{"formula": "Cr2HfAlN4", "sg": "P2/m, no. 10", "xc": "GGA-PBE", "D_calc [g cm⁻³]": 7.891, "mean NN distance [Å]": 2.101, "a-axis lattice constant [Å]": 5.118, "lattice parameter b [Å]": 3.041, "c-axis lattice parameter [Å]": 5.266, "interaxial angle β in the conventional cell [°]": 110.2}
{"formula": "Fe2RhPt3Ni2", "sg": "Cmmm, no. 65", "xc": "GGA-PBEsol", "D_calc [g cm⁻³]": 14.65, "mean NN distance [Å]": 2.605, "a-axis lattice constant [Å]": 7.217, "lattice parameter b [Å]": 7.625, "c-axis lattice parameter [Å]": 3.779, "mean distance d_avg of the 12 nearest atoms from the Rh site [Å]": 2.632}
{"formula": "GaAlSe3", "sg": "C2/m, no. 12", "xc": "GGA-PBE", "D_calc [g cm⁻³]": 4.802, "mean NN distance [Å]": 2.467, "a-axis lattice constant [Å]": 16.46, "lattice parameter b [Å]": 3.853, "c-axis lattice parameter [Å]": 7.462, "interaxial angle β in the conventional cell [°]": 102.8}
{"formula": "Pb3Hg3S3TeSe2", "sg": "P31m, no. 157", "xc": "GGA-PBEsol", "D_calc [g cm⁻³]": 7.044, "mean NN distance [Å]": 2.682, "a-axis lattice constant [Å]": 7.288, "c-axis lattice parameter [Å]": 8.226, "mean distance d_avg of the 4 nearest atoms from the Pb site [Å]": 2.969}
{"formula": "2H-VSe2", "sg": "P63/mmc", "xc": "PBE+D3(BJ)", "D_calc [g cm⁻³]": 6.027, "mean NN distance [Å]": 2.479, "a-axis lattice constant [Å]": 3.294, "c-axis lattice parameter [Å]": 12.25, "mean distance d_avg of the 6 nearest atoms from the V site [Å]": 2.479}
{"formula": "O3-NaCoO2", "observed": "a = 2.88, c = 15.58 Å (rhombohedral, ABCABC oxygen packing, powder)", "xc": "GGA-PBEsol", "D_calc [g cm⁻³]": 5.074, "mean NN distance [Å]": 2.025, "a-axis lattice constant [Å]": 2.891, "c-axis lattice parameter [Å]": 15.45, "mean distance d_avg of the 6 nearest atoms from the Co site [Å]": 1.926}
{"formula": "BAl4As3Sb2", "sg": "R3m, no. 160", "xc": "GGA-PBEsol", "D_calc [g cm⁻³]": 4.133, "mean NN distance [Å]": 2.412, "a-axis lattice constant [Å]": 4.039, "c-axis lattice parameter [Å]": 50.08, "mean distance d_avg of the 4 nearest atoms from the B site [Å]": 2.326}
{"formula": "Pb4SSeTe2", "sg": "C2/m", "xc": "DFT-LDA", "D_calc [g cm⁻³]": 8.552, "mean NN distance [Å]": 3.013, "a-axis lattice constant [Å]": 14.39, "lattice parameter b [Å]": 4.349, "c-axis lattice parameter [Å]": 7.532, "interaxial angle β in the conventional cell [°]": 100.0}
{"formula": "Pb3ZnTe4", "sg": "Cmmm, no. 65", "xc": "r²SCAN", "D_calc [g cm⁻³]": 7.768, "mean NN distance [Å]": 3.078, "a-axis lattice constant [Å]": 9.011, "lattice parameter b [Å]": 12.65, "c-axis lattice parameter [Å]": 4.491, "mean distance d_avg of the 6 nearest atoms from the Pb site [Å]": 3.235}
{"formula": "Sc2Y3AlN6", "sg": "P2/m, no. 10", "xc": "GGA-PBE", "D_calc [g cm⁻³]": 5.100, "mean NN distance [Å]": 2.278, "a-axis lattice constant [Å]": 5.732, "lattice parameter b [Å]": 3.291, "c-axis lattice parameter [Å]": 8.072, "interaxial angle β in the conventional cell [°]": 90.71}
{"formula": "SrPbSn2O6", "sg": "P4/mmm, no. 123", "xc": "GGA-PBEsol", "D_calc [g cm⁻³]": 7.738, "mean NN distance [Å]": 2.200, "a-axis lattice constant [Å]": 4.070, "c-axis lattice parameter [Å]": 8.140, "mean distance d_avg of the 6 nearest atoms from the Sn site [Å]": 2.035}
{"formula": "vacancy-ordered double perovskite Rb2TeCl6", "sg": "Fm-3m", "case": "-1.2% biaxial strain in the (001) plane", "observed": "unstrained Rb2TeCl6 (K2PtCl6 type, Fm-3m): density = 3.15 g/cm³ (298 K, pycnometry)", "xc": "GGA-PBE", "D_calc [g cm⁻³]": 2.936, "mean NN distance [Å]": 2.812, "shortest Te–X distance (X in the first shell) [Å]": 2.561, "maximum first-shell bond length around tellurium [Å]": 2.568, "strain perpendicular to the (001) plane [%]": 1.092}
{"formula": "Sc4GaAl2N7", "sg": "R3m, no. 160", "xc": "GGA-PBE", "D_calc [g cm⁻³]": 4.577, "mean NN distance [Å]": 2.164, "a-axis lattice constant [Å]": 3.102, "c-axis lattice parameter [Å]": 52.45, "mean distance d_avg of the 6 nearest atoms from the Ga site [Å]": 2.158}
{"formula": "Ge3Sn", "sg": "P3m1, no. 156", "xc": "GGA-PBE", "D_calc [g cm⁻³]": 5.198, "mean NN distance [Å]": 2.565, "a-axis lattice constant [Å]": 4.205, "c-axis lattice parameter [Å]": 14.04, "mean distance d_avg of the 4 nearest atoms from the Sn site [Å]": 2.736}
{"formula": "ZrVMo2", "sg": "P2/m", "xc": "GGA-PBEsol", "D_calc [g cm⁻³]": 8.689, "mean NN distance [Å]": 2.661, "a-axis lattice constant [Å]": 2.829, "lattice parameter b [Å]": 4.316, "c-axis lattice parameter [Å]": 5.289, "interaxial angle β in the conventional cell [°]": 98.66}
{"formula": "Pt2Ru2GeSi", "sg": "R3m, no. 160", "xc": "GGA-PBEsol", "D_calc [g cm⁻³]": 12.56, "mean NN distance [Å]": 2.426, "a-axis lattice constant [Å]": 4.013, "c-axis lattice parameter [Å]": 39.40, "mean distance d_avg of the 10 nearest atoms from the Ru site [Å]": 2.681}
{"formula": "RuGe", "sg": "P6_3/mmc, no. 194", "case": "started as NiAs type", "xc": "GGA-PBE", "D_calc [g cm⁻³]": 9.194, "mean NN distance [Å]": 2.506, "a-axis lattice constant [Å]": 3.456, "c-axis lattice parameter [Å]": 6.064, "min. NN distance for Ru [Å]": 2.506}
{"formula": "LuInO3", "sg": "C2/m, no. 12", "observed": "LuInO3 (P63cm): density = 8.3 g/cm³", "xc": "GGA-PBE", "D_calc [g cm⁻³]": 8.069, "mean NN distance [Å]": 2.132, "a-axis lattice constant [Å]": 12.15, "lattice parameter b [Å]": 3.339, "c-axis lattice parameter [Å]": 7.131, "interaxial angle β in the conventional cell [°]": 106.1}
{"formula": "Ti3Hf2Zr3Si8", "sg": "Pmm2", "xc": "GGA-PBE", "D_calc [g cm⁻³]": 6.135, "mean NN distance [Å]": 2.656, "a-axis lattice constant [Å]": 3.795, "lattice parameter b [Å]": 7.526, "c-axis lattice parameter [Å]": 9.467, "mean distance d_avg of the 12 nearest atoms from the Zr site [Å]": 2.959}
{"formula": "MgAl7", "sg": "R-3m, no. 166", "xc": "DFT-LDA", "D_calc [g cm⁻³]": 2.691, "mean NN distance [Å]": 2.806, "a-axis lattice constant [Å]": 2.870, "c-axis lattice parameter [Å]": 55.34, "mean distance d_avg of the 12 nearest atoms from the Mg site [Å]": 2.915}
{"formula": "SbGaN2", "sg": "P3m1, no. 156", "xc": "GGA-PBE", "D_calc [g cm⁻³]": 5.346, "mean NN distance [Å]": 2.033, "a-axis lattice constant [Å]": 3.264, "c-axis lattice parameter [Å]": 7.389, "mean distance d_avg of the 4 nearest atoms from the Sb site [Å]": 2.441}
{"formula": "W3SnSe6Te2", "sg": "P-6m2, no. 187", "xc": "rev-vdW-DF2", "D_calc [g cm⁻³]": 8.428, "mean NN distance [Å]": 2.645, "a-axis lattice constant [Å]": 3.437, "mean distance d_avg of the 6 nearest atoms from the Sn site [Å]": 2.770}
{"formula": "GeSiO4", "sg": "P2_1, no. 4", "xc": "GGA-PBEsol", "D_calc [g cm⁻³]": 2.916, "mean NN distance [Å]": 1.640, "a-axis lattice constant [Å]": 4.985, "lattice parameter b [Å]": 8.446, "c-axis lattice parameter [Å]": 5.105, "interaxial angle β in the conventional cell [°]": 119.2}
{"formula": "TiSi2O6", "sg": "C2/c", "xc": "r²SCAN", "D_calc [g cm⁻³]": 3.164, "mean NN distance [Å]": 1.645, "a-axis lattice constant [Å]": 9.616, "lattice parameter b [Å]": 8.735, "c-axis lattice parameter [Å]": 5.317, "interaxial angle β in the conventional cell [°]": 109.9}